Simulation summary

- hexagonal Ti<sub>2</sub>AlN in P6<sub>3</sub>/mmc, no. 194, substitutional bismuth impurity at the aluminum site: optB86b-vdW on r²SCAN geometries (remark: not checked against measurements) dissolution energy of Bi with elemental bulk Bi and Al as reference states 0.87 eV
- orthorhombic zirconium disilicide in Cmcm, No. 63, vanadium in an interstitial position: optB86b-vdW on r²SCAN geometries (remark: not checked against measurements) heat of solution of V from bulk vanadium 0.93 eV
- cubic OsAl in Pm-3m, No. 221, Li_Os, chemical-potential range limited by precipitation of the pure elements or by vacancies forming spontaneously, without other compounds as competing phases: PBEsol on r²SCAN geometries (remark: not checked against measurements) heat of solution of bulk lithium at the Os-rich limit 0.34 eV, heat of solution of bulk lithium at the Al-rich limit -0.36 eV
- rhodium interstitial in amorphous TeO2, charge -1, Fermi level at the gap centre, ⟨lowest-energy site⟩ averaged over the simulation cells: DFT-r2SCAN (remark: not checked against measurements; a learned potential made the glass) heat of solution relative to bulk Rh 0.99 eV, solution energy relative to an isolated Rh atom -4.42 eV